[r2SCAN+rVV10] YTlCs₂Br₆ in P2₁/c: field gradient Vzz (Cs) = -2.55 ×10²¹ V/m², field gradient's asymmetry (Cs) = 0.77, quadrupole coupling size (Cs) = 0.212 MHz, highest NQR line (Cs) = 0.042 MHz, field gradient Vzz (Tl) = 2.82 ×10²¹ V/m², field gradient's asymmetry (Tl) = 0.78
[DFT-r2SCAN] Au₂Mn in Pnma: field gradient Vzz (Mn) = 1.06 ×10²¹ V/m², field gradient's asymmetry (Mn) = 0.94, quadrupole coupling size (Mn) = 8.46 MHz, highest NQR line (Mn) = 2.26 MHz
[DFT-r2SCAN] Bi₄Ni₃La₃ in I-43d: field gradient Vzz (La) = 6.58 ×10²¹ V/m², field gradient's asymmetry (La) = 0.00, quadrupole coupling size (La) = 32.8 MHz, highest NQR line (La) = 7.02 MHz, field gradient Vzz (Ni) = 0.53 ×10²¹ V/m², field gradient's asymmetry (Ni) = 0.00
[DFT-r2SCAN] Ag₂Pd₅Mg in I4/mmm: field gradient Vzz (Mg) = -0.04 ×10²¹ V/m², field gradient Vzz (Ag) = -1.46 ×10²¹ V/m², field gradient's asymmetry (Ag) = 0.00
[DFT-r2SCAN] La3Mg2Co in Cmmm: field gradient Vzz (Mg) = 0.97 ×10²¹ V/m², field gradient's asymmetry (Mg) = 0.78, quadrupole coupling size (Mg) = 4.68 MHz, highest NQR line (Mg) = 1.28 MHz, field gradient Vzz (Co) = 4.06 ×10²¹ V/m², field gradient's asymmetry (Co) = 0.02
[DFT-r2SCAN] VRh₂Ge in Cmcm: field gradient Vzz (Rh) = -2.99 ×10²¹ V/m², field gradient's asymmetry (Rh) = 0.37, field gradient Vzz (V) = 0.88 ×10²¹ V/m², field gradient's asymmetry (V) = 0.35, quadrupole coupling size (V) = 1.11 MHz, highest NQR line (V) = 0.235 MHz
[DFT-r2SCAN] Zn₅Cu₂Ru in I4/mmm: field gradient Vzz (Ru) = 1.09 ×10²¹ V/m², field gradient's asymmetry (Ru) = 0.00, quadrupole coupling size (Ru) = 12.2 MHz, highest NQR line (Ru) = 3.65 MHz, field gradient Vzz (Cu) = 1.34 ×10²¹ V/m², field gradient's asymmetry (Cu) = 0.00
[DFT-r2SCAN] AlMgBaGe₂ in I-4m2: field gradient Vzz (Ge) = -12.4 ×10²¹ V/m², field gradient's asymmetry (Ge) = 0.79, quadrupole coupling size (Ge) = 58.9 MHz, highest NQR line (Ge) = 9.31 MHz